Ag2 Cd1 Rb4 Te4 in Amm2 / HSE06 / calculated least direct gap: 1.43 eV / calculated band gap with spin-orbit coupling: 1.17 eV
P2 S2 Se1 in C2 / r2SCAN+rVV10 / calculated least direct gap: 1.79 eV
Cs2 Ge1 O3 in Cmce / r2SCAN+rVV10 / formation energy: -1.94 eV per atom
C2 Cr1 Sc1 in P6₃/mmc / PBE / volume: 10.3 Å³ per atom
K2 O2 Zn1 in Ibam / r2SCAN+rVV10 / net magnetic moment: 0.00 μB per atom
KSrPSe3S in Pnma / r2SCAN+rVV10 / net magnetic moment: 0.00 μB per atom
P1 Ta1 V1 in Pnma / r2SCAN, for the best-conducting or the mean polarisation (remark: above a zero of ε1 at 2.29 eV that is too damped to count) / energy of the lowest plasmon for the best-conducting or the mean polarisation: 22.69 eV
ordered Mg₀.₂₅Zn₀.₇₅O in Pm3̄m / r2SCAN / density: 6.13 g/cm³ / energy above competing phases: 74 meV/atom / cohesive energy: 4.08 eV/atom